Simulation summary

At the r²SCAN+rVV10 level, AuO (C2/m) shows an electron effective mass along [010] of 0.88 mₑ, an electron effective mass along a direction 2° from the reciprocal axis c* of 0.97 mₑ and a conduction-band effective mass at 2° from the a axis of 7.9 mₑ.